[ωB97M-V//r²SCAN+rVV10] adsorbed SF6 on a hydroxylated monoclinic HfO2(-111) slab with 2.3 terminal OH, 2.3 bridging OH and 2.3 H2O per square nanometre, molecular adsorption, coverage 0.76 nm⁻² (remark: not checked against measurements): electronic adsorption energy ΔE_ads, exothermic negative = -0.36 eV